| crystal | system | functional | remark | result |
|---|---|---|---|---|
| amorphous In-Ga-Zn-O (In:Ga:Zn = 1:3:6) | Zn atom (bonded to 4 O; 3.59 Å from the defect) at interstitial H (charge -1; as a hydroxyl; nearest metals Zn at 2.4 Å, Ga at 2.4 Å, Ga at 2.6 Å, Ga at 2.8 Å and Zn at 3.1 Å) | r2SCAN meta-GGA | such values missed their lab check; a learned potential made the glass; metals trap two of the electrons, and in HSE06 such forms are almost never as stable as charge +1 | ⁶⁷Zn quadrupolar coupling constant C_Q -17.8 MHz; quadrupolar asymmetry parameter ηQ 0.72 |
| amorphous In-Zn oxide (In:Zn = 1:5) | Zn atom (bonded to 4 O; 3.69 Å from the defect) at an O vacancy (charge 0; the missing O was bonded to 1 In and 3 Zn; nearest metals Zn at 1.3 Å, Zn at 1.5 Å, Zn at 2.1 Å, In at 2.6 Å and In at 3.4 Å) | HSE06 on r²SCAN geometries | such values missed their lab check; a learned potential made the glass; includes a lasting rearrangement of the glass | ⁶⁷Zn quadrupolar coupling constant C_Q 36.4 MHz |
| amorphous ternary oxide containing gallium and zinc in a mole ratio of 1 to 5 | Zn atom (neighbours O at 1.86, 1.90 and 1.99 Å; nearest metal Zn at 2.85 Å; 2.22 Å from the defect) at an O vacancy (charge +2; the missing O was bonded to 1 Ga and 3 Zn; nearest metals Zn at 2.2 Å, Zn at 2.4 Å, Zn at 2.8 Å, Ga at 2.9 Å and Ga at 3.1 Å) | HSE06 on r²SCAN geometries | such values missed their lab check; a learned potential made the glass; includes a lasting rearrangement of the glass | ⁶⁷Zn quadrupolar coupling constant C_Q 49.1 MHz; quadrupolar asymmetry parameter ηQ 0.70 |
| amorphous ternary oxide containing indium and zinc in a mole ratio of 1 to 2 | Zn atom (neighbours O at 1.93, 1.95 and 1.98 Å; H at 1.65 Å; nearest metal Zn at 2.77 Å; 1.65 Å from the defect) at interstitial H (charge -1; as H on metal; nearest metals Zn at 1.7 Å, In at 2.0 Å, Zn at 2.7 Å, In at 2.8 Å and Zn at 2.9 Å) | r2SCAN meta-GGA | such values missed their lab check; a learned potential made the glass; usually not the lowest form at this charge; includes a lasting rearrangement of the glass | ⁶⁷Zn quadrupolar coupling constant C_Q 13.2 MHz; quadrupolar asymmetry parameter ηQ 0.10 |
| amorphous Ga-Zn oxide (Ga:Zn = 1:1) | Zn atom (bonded to 5 O; 3.94 Å from the defect) at an O vacancy (charge 0; the missing O was bonded to 2 Ga and 1 Zn; nearest metals Ga at 1.5 Å, Ga at 1.6 Å, Zn at 2.3 Å, Zn at 3.3 Å and Ga at 3.6 Å) | HSE06 on r²SCAN geometries | such values missed their lab check; a learned potential made the glass | ⁶⁷Zn quadrupolar coupling constant C_Q -10.0 MHz |
| amorphous In-Ga-Zn-O (In:Ga:Zn = 2:1:3) | Zn atom (bonded to 4 O at 1.86 to 2.09 Å), quenched, defect-free, sample ID 3 | HSE06 on r²SCAN geometries | such values missed their lab check; a learned potential made the glass | ⁶⁷Zn quadrupolar coupling constant C_Q -29.0 MHz |